Computed values

the gas-phase dissociative electron attachment e⁻ + CH2SH → CH2⁻ + SH, parent molecule: sulfanylmethyl radical by CCSD(T)//ωB97X-D3(BJ) (remark: not checked against measurements) => reaction threshold energy from thermochemistry at 0 K 3.14 eV
rutile TiO2 with 2 Al_Ti and 1 V_O per 16-f.u. cell, lowest arrangement found, (100) film at +2% biaxial strain, space group P1, the ideal rutile cell's axes, single domain at 0 K and fixed strain by LDA (remark: the same calculation in r2SCAN+rVV10 missed its lab check; the rutile cell can't hold a distortion that may lower it; the cell is polar, so this may be a frozen ferroelectric's response; undoped rutile TiO2 comes out much too soft) => lowest principal static dielectric constant 67.4, intermediate principal value of the static permittivity tensor 102, ε_static (largest eigenvalue) 165
isolated neutral Li–Ca diatomic system, lowest electronic state found, relative to the separate atoms by scalar-relativistic CCSD(T) (remark: not checked against measurements) => interatomic potential energy U(r) at r = 1.3 Å 9.423 eV, interatomic potential energy U(r) at r = 1.4 Å 7.134 eV, interatomic potential energy U(r) at r = 1.5 Å 5.588 eV, interatomic potential energy U(r) at r = 1.6 Å 4.500 eV, interatomic potential energy U(r) at r = 1.8 Å 3.053 eV, interatomic potential energy U(r) at r = 2 Å 2.082 eV
CH3CHCH2* dissociation into CH3CHCH* and H* on the Si-terminated C49-TiSi2(021) surface (a < c < b) by rev-vdW-DF2 (remark: the barrier may be too low, as DFT didn't follow the whole path) => dTS(C-H), breaking bond 1.79 Å, transition-state imaginary-mode wavenumber with immobile slab atoms, sign dropped 59 cm⁻¹, transition-state net Bader charge of the adsorbate -1.90 e, ZPVE correction to the forward barrier height -0.18 eV
*AlI → *Al + *I on the mixed Al/Sc-terminated Al3Sc(111) surface by rev-vdW-DF2 => dTS(Al-I), breaking bond 3.23 Å, transition-state imaginary-mode wavenumber with immobile slab atoms, sign dropped 32 cm⁻¹, transition-state net Bader charge of the adsorbate -0.41 e, ZPVE correction to the forward barrier height -0.02 eV
amorphous SiO2 with 4.1 OH per nm², band of the Si-O stretch of OH bonded to Si (mixed with the motion of the slab's own bonds; the higher in wavenumber of 2 such; one mode per cell) at the reacting site before the step O-H* + SiH2I2 → O-SiH2I* + HI, 1.5 nm² cell by PBEsol (remark: not checked against measurements; one small patch, and a learned potential made the glass) => per-cell infrared absorption intensity for light polarized normal to the surface 52 km/mol
substitutional nitrogen impurity (N_O) in amorphous In-Ga-Zn-O of composition In:Ga:Zn = 5:1:3, at an O site originally bonded to Ga at 1.79 Å, Zn at 1.88 Å, In at 2.10 Å by DD-PBE0 (remark: a learned potential made the glass; not checked against measurements, and a related check on crystals missed; one site in one model) => (+1/-1) level's depth below the conduction band minimum 0.25 eV, (+1/-1) level relative to the valence band maximum 2.54 eV
amorphous Si2N2O with NH2, OH and NH surface densities of 1.7, 3.4 and 3.4 nm⁻², respectively, etch step (*NH)(*O)SiF2 + HF(g) + H2O(g) → (*O)SiF3···*NH2 + H2O(g) (HF adding across the Si-N back bond, with H2O as the proton's relay; once the site has reacted with 1 HF), at the Si that starts bonded to F at 1.58, F at 1.60, O at 1.62 and N at 1.68 Å, 1.18 nm² cell by r2SCAN+rVV10 (remark: not checked against measurements; its edge-sharing tetrahedra may be unusually reactive; one patch of a glass that a learned potential made; one site of one small amorphous model; other bonds change too; the surface is metastable, as it has a lower form) => ΣE(isolated products) − ΣE(isolated reactants) -0.83 eV, energy change on forming the adsorbed products from the separated reactants -1.45 eV, E_des of the gaseous product 0.62 eV
clean Si(001)-2×1 with rebonded SB steps, reaction AsH3(g) → AsH2* + H* (dissociative adsorption) at two neighbouring rebonded atoms at a step's foot (bare Si and bare Si), 4.73 nm² cell by HSE06-D3(BJ)//r2SCAN+rVV10 (remark: r2SCAN+rVV10 missed its lab check on barriers; the steps were kept buckled, though a level form with spins is lower in some methods) => surface reaction barrier from the adsorbed reactant, E_act 0.15 eV, relative energy of the transition state (zero = separated reactants) -0.44 eV
isolated neutral Li–F diatomic system, lowest electronic state found, spin-unrestricted by scalar-relativistic r2SCAN => ⟨S²⟩ at 0.25 Å 0.00, ⟨S²⟩ at 0.3 Å 0.00, ⟨S²⟩ at 0.35 Å 0.00, ⟨S²⟩ at 0.4 Å 0.00, ⟨S²⟩ at 0.45 Å 0.00, ⟨S²⟩ at 0.5 Å 0.00
Si substituting for Rh at the Σ5 (310)[001] symmetric tilt grain boundary in RhAl with the CsCl structure, one solute atom per 0.84 nm² by r2SCAN (remark: not checked against measurements) => Rice-Wang change in work of separation per solute atom, solute at its most stable site on either fracture surface (negative if embrittling) -1.01 eV, change in ideal work of separation per area, solute in its most stable free-surface site on either side -0.19 J m-2, fracture-surface segregation energy, lowest over the sites of both surfaces, relative to substitutional solute in bulk RhAl (negative = attractive) -3.61 eV
interstitial O2 in a-InGaZnO with In:Ga:Zn = 2:1:3, at a site beside a void where it rests at charge 0 as a triplet O2 molecule, with O bonded to Zn at 2.39 Å, and O bonded to Zn at 2.20 Å, Zn at 2.35 Å, Fermi level at the conduction band minimum, against O2 gas by HSE06 (remark: a learned potential made the glass; not checked against measurements, and a related check on crystals missed; without dispersion; one site in one model) => formation energy of the defect in the 0 charge state 1.57 eV, formation energy of the defect in the -1 charge state 0.90 eV, formation energy of the defect in the -2 charge state 0.18 eV
gaseous COBr, name: bromooxocarbon by binary-encounter-Bethe (BEB) theory on Hartree-Fock orbitals with an ωB97M-V threshold (remark: not checked against measurements) => maximum total electron-impact ionization cross section 6.48 Å², electron impact energy at maximum σ_ion 75 eV
amorphous In-Zn oxide (In:Zn = 1:5), O atom (bonded to 4 Zn; 3.81 Å from the defect) at interstitial H (charge +1; as a hydroxyl; nearest metals Zn at 2.4 Å, In at 2.8 Å, Zn at 2.8 Å, Zn at 2.8 Å and In at 2.9 Å) by HSE06 on r2SCAN geometries (remark: such values missed their lab check; a learned potential made the glass; includes a lasting rearrangement of the glass) => ¹⁷O quadrupolar coupling constant C_Q -3.15 MHz
oxygen vacancy (V_O) close to the interface between amorphous HfO2 and amorphous InGa3Zn2O8, 4.1 Å into the amorphous InGa3Zn2O8 from interface 1, at a site bonded to 1 Ga + 2 In, Fermi level at the VBM of amorphous InGa3Zn2O8, against O2 molecules by r2SCAN (remark: one site in one model; a nearby site is lower; a lower structure may be missing; not checked against measurements) => formation energy, charge state +2 0.12 eV
bare RuAl(110) surface, F atom (in C4F3; bonded to C; F-C 1.31 Å; one of 2 alike) of reacted hexafluorobutadiene (split into 3 × F (on Al and Ru) and C4F3 (on Al and Ru)), coverage 1.00 per nm² by r2SCAN+rVV10 (remark: other products may be lower) => vertical distance above the highest heavy atom of the adsorbate-free surface 3.9 Å
acetic acid adsorbed on TiN(111), with a full layer of O in the places of the next N, and H on one O in three, coverage 1.08 per nm², intact by RPA@PBEsol//r2SCAN+rVV10 (remark: not checked against measurements; an idealized termination) => adsorption energy (negative if bound) -0.80 eV
ordinary Si–Si bond in the vicinity of the Si(001)/Si4O5N2 interface, 1.0 Å into the Si from interface 1, at a site bonded to 1 O + 3 Si by HSE06 (remark: one site in one model) => net spin moment of the cell at charge 0 0.00 μ_B, d_min(Si–Si) across the vacancy, q = 0 2.51 Å
amorphous 5:1:6 indium-gallium-zinc oxide, In atom (neighbours O at 2.04, 2.08, 2.12, 2.20 and 2.24 Å; nearest metal In at 3.02 Å; 3.03 Å from the defect) at interstitial H (charge 0; as H on metal; nearest metals Zn at 1.7 Å, Zn at 1.7 Å, In at 3.0 Å, Ga at 3.3 Å and Zn at 3.7 Å) by HSE06 on r2SCAN geometries (remark: a learned potential made the glass; the structure isn't a minimum in HSE06; this form is never the stable one in HSE06) => s-channel spin population in the atom's projector augmented-wave sphere -0.002 electrons, p-projected spin density integrated over the atomic PAW sphere -0.001 electrons, d-orbital spin population in the atom's PAW sphere 0.000 electrons
the aqueous cleavage of the Si-F bond of Si(OH)2F-F by water, 3 further explicit waters, in pure water, an alternative to the lowest path found, associative path by r2SCAN-D4/SMD//B3LYP-D4 (remark: this method missed its lab check) => Gibbs free energy barrier at 25 °C (largest rise from the reactants or any preceding minimum) 42.7 kJ/mol
NH3 + Si(OH)3(OSiF3) → SiF3(NH2) + Si(OH)4 (in water), undissociated molecules at 1 mol/L in pure water, no explicit solvent by ωB97M-V/C-PCM//B3LYP-D4 (remark: checked against only a few measurements) => Gibbs free energy of reaction at 25 °C 38.2 kJ/mol
CdTe in F-43m, cubic, (111) CTB, a rotation twin, under 3% compressive strain along the plane's normal, counting the work against that constant stress, repeated every 36 Å by HSE06 on r2SCAN geometries (remark: not checked against measurements) => calculated bandgap of the fault-free crystal 1.503 eV
aqueous [WO2Cl2(H2O)2] complex, distorted octahedral, singlet by ωB97M-V/SMD//B3LYP-D4 with no outer waters => lowest Wiberg index of any tungsten–chlorine bond 0.67, maximum W–Cl Wiberg bond index 0.68, WBI(W–O_oxo) 1.78, minimum W–water Wiberg bond order 0.22, highest Wiberg bond index (WBI) between W and a coordinated water molecule 0.24
cerium-doped Hf0.5Zr0.5O2 in the polar Pca2_1 phase, Ce on 6.25% of cation sites, (111) film at -3% biaxial strain, one quasi-random Hf15Zr15Ce2O64 cell, uniform polarization reversal with the polar and spacer layers swapping roles by r2SCAN (remark: the same calculation in r2SCAN+rVV10 missed its lab check; real films switch at far lower fields) => intrinsic coercive field from the maximum slope of the switching path, forward 6.8 MV/cm, homogeneous-switching coercive field from the path's steepest slope, backward 7.8 MV/cm